Calculated properties

Within HSE06 on r2SCAN geometries, Ta-doped rutile GeO2 (P42/mnm) with 6.25% of the Ge sites substituted (2.2×10²¹ cm⁻³) (periodically repeated neutral dopants, lattice constants fixed at the undoped r2SCAN values, no SOC) (remark: not checked against measurements) is found to have a mean energy of the second-lowest majority-spin Ta d level in the conduction band (above the valence band edge) of 6.47 eV, a bottom of the second-lowest majority-spin Ta d level in the conduction band (above the valence band edge) of 6.42 eV, a top of the second-lowest majority-spin Ta d level in the conduction band (above the valence band edge) of 6.50 eV, a filling of the second-lowest majority-spin Ta d level in the conduction band of 0.0 % and a share on Ta of the second-lowest majority-spin Ta d level in the conduction band of 79 %.